{"formula": "Y2In3GaAs6", "sg": "Pmm2", "case": "at 4 GPa", "xc": "PBE+D2", "density of states within about 0.4 eV of the Fermi level [states/eV per atom]": 0.346}
{"formula": "PbSi2S", "sg": "Cm", "xc": "r²SCAN+rVV10", "density of states within about 0.4 eV of the Fermi level [states/eV per atom]": 0.244}
{"formula": "scheelite-type CrYO4", "case": "-1% biaxial strain in the (001) plane", "xc": "PBE", "density of states within about 0.4 eV of the Fermi level [states/eV per atom]": 0.342, "spin polarisation near the Fermi level [%]": 96.79, "largest spin moment on one atom [μB]": 0.759, "energy relative to the unstrained cell [meV/atom]": 2.199, "mean in-plane stress, positive in tension [GPa]": -2.739}
{"formula": "PbRuS4", "sg": "Cmmm", "xc": "PBE", "density of states within about 0.4 eV of the Fermi level [states/eV per atom]": 0.952}
{"formula": "Hf3NbO8", "sg": "P-4m2", "case": "at 6 GPa", "xc": "PBEsol", "remark": "doubtful", "density of states within about 0.4 eV of the Fermi level [states/eV per atom]": 0.260}
{"formula": "Ni7CoSiGe7", "sg": "Cm", "case": "+0.75% biaxial strain in the (100) plane", "xc": "PBEsol", "remark": "doubtful: the average over energy may be far from the value at the Fermi level itself, and can even change the other way", "density of states within about 0.4 eV of the Fermi level [states/eV per atom]": 0.326}
{"formula": "HfWSiGeO8", "sg": "Imm2", "xc": "r2SCAN", "remark": "doubtful", "density of states within about 0.4 eV of the Fermi level [states/eV per atom]": 0.195}
{"formula": "Ru5Ta3B2", "sg": "P4/mbm", "case": "-3.6% uniaxial strain along [110]", "xc": "r2SCAN", "density of states within about 0.4 eV of the Fermi level [states/eV per atom]": 0.251}